Simulation summary

Calculations on TlCrGeSe$_{3}$ in P2$_{1}$/m with r²SCAN+rVV10 yield a CBM effective mass of 0.57 m_e.
With r²SCAN+rVV10, we obtain for Ag$_{2}$HgSnSe$_{4}$ in Pmn2$_{1}$ a bulk elastic modulus of 45 GPa.